Computed values

Compound  System  Method  Remark  Result
TiCl4/anatase TiO2(001) adsorption system with a bare substrate  molecular adsorption, coverage 0.78 nm⁻²  RPBE-D3//r²SCAN+rVV10  not checked against measurements; partly dissociated, with a bond stretched by over 18%; the real surface's reconstruction is left out; at best metastable, as a reacted form is lower in r2SCAN+rVV10; a bond of the surface opens  adsorption energy (negative if bound) -2.51 eV
adsorption system of GeCl4 on hydroxylated HfO2(-111) (monoclinic phase), 2.3 terminal and 2.3 bridging OH nm^-2  molecular adsorption, coverage 0.76 nm⁻²  RPBE-D3//r²SCAN+rVV10  not checked against measurements; at best metastable, as a reacted form is lower in r2SCAN+rVV10  adsorption energy (negative if bound) -0.83 eV
CH3CH(CH3)OH adsorbed on Ni(111)  -  r²SCAN+rVV10//rev-vdW-DF2  the same calculation in rev-vdW-DF2 missed its lab check  adsorption energy (negative if bound) -0.90 eV; formation energy (against CH4(g), H2O(g) and H2(g)) 1.47 eV
NH2 on CH3-terminated Si(111), all top-layer Si dangling bonds capped by CH3  molecular adsorption, coverage 0.87 nm⁻²  rev-vdW-DF2//r²SCAN+rVV10  not checked against measurements; at best metastable, as a reacted form is lower in r2SCAN+rVV10; a bond of the surface opens  adsorption energy (negative if bound) -0.38 eV
N(CH3)3 adsorbed on Al/Rh-terminated RhAl(110)  -  r²SCAN+rVV10//rev-vdW-DF2  the same calculation in rev-vdW-DF2 missed its lab check  adsorption energy (negative if bound) -1.13 eV; formation energy (against CH4(g), NH3(g) and H2(g)) 1.83 eV
AlF3 adsorbed on Ru(0001)  -  r²SCAN+rVV10//rev-vdW-DF2  the same calculation in rev-vdW-DF2 missed its lab check  adsorption energy (negative if bound) -1.98 eV; formation energy (against Al(s), HF(g) and H2(g)) -5.77 eV
MeCHO adsorbed on TiN(111), with a full layer of O in the places of the next N, and H on one O in three  molecular adsorption, coverage 1.08 nm⁻²  rev-vdW-DF2  not checked against measurements; an idealized termination  adsorption energy (negative if bound) -0.57 eV
adsorbed SiH2F2 on Si-terminated NbSi2(10-12)  -  r²SCAN+rVV10//rev-vdW-DF2  the same calculation in rev-vdW-DF2 missed its lab check; some starts fell apart, so it may be short-lived  adsorption energy (negative if bound) -0.95 eV; formation energy (against HF(g), SiH4(g) and H2(g)) -3.56 eV
AlBr3 adsorbed on Al/Sc-terminated Al3Sc(111)  -  RPBE//rev-vdW-DF2  the same calculation in rev-vdW-DF2 missed its lab check  adsorption energy (negative if bound) -1.05 eV; formation energy (against Al(s), HBr(g) and H2(g)) -3.97 eV
HCOOH(ads) on bare β-phase Ga2O3(010)  molecular adsorption, coverage 0.73 nm⁻²  RPBE-D3//r²SCAN+rVV10  the surface is metastable, as it has a lower form; at best metastable, as a reacted form is lower in r2SCAN+rVV10; a bond of the surface opens  adsorption energy (negative if bound) -1.57 eV
CO adsorbed on Mo(110) precovered with 12.5 CO per nm²  1.12 nm² cell  rev-vdW-DF2  this method missed its lab check on clean surfaces  adsorption energy (negative if bound) -1.13 eV; change in adsorption energy from the clean surface (positive if weaker) 0.84 eV
COS adsorbate on a clean CoSi2(111) substrate ending in a Si/Co/Si trilayer  molecular adsorption, coverage 0.91 nm⁻²  rev-vdW-DF2  not checked against measurements; at best metastable, as a reacted form is lower in r2SCAN+rVV10  adsorption energy (negative if bound) -1.05 eV
H2S on a Ge(100)-(2×1) slab whose dimer atoms each carry one Cl  molecular adsorption, coverage 0.78 nm⁻²  RPBE-D3//r²SCAN+rVV10  not checked against measurements  adsorption energy (negative if bound) -0.16 eV
SiMe3Cl adsorbed on bare α-quartz SiO2(0001), closed by siloxane bridges  molecular adsorption, coverage 0.70 nm⁻²  rev-vdW-DF2//r²SCAN+rVV10  not checked against measurements  adsorption energy (negative if bound) -0.32 eV
H2S on F- and NH-terminated β-Si3N4(0001) (6.0 and 6.0 per nm², respectively)  molecular adsorption, coverage 0.67 nm⁻²  RPBE-D3//r²SCAN+rVV10  not checked against measurements  adsorption energy (negative if bound) -0.28 eV
Rh(acac)(cod) adsorbed on Rh(111) precovered with 1.3 acac per nm²  1.57 nm² cell, acac: acetylacetonate, cod: 1,5-cyclooctadiene  RPBE//rev-vdW-DF2  the same calculation in rev-vdW-DF2 missed its lab check on clean surfaces  adsorption energy (negative if bound) 1.37 eV; change in adsorption energy from the clean surface (positive if weaker) 0.87 eV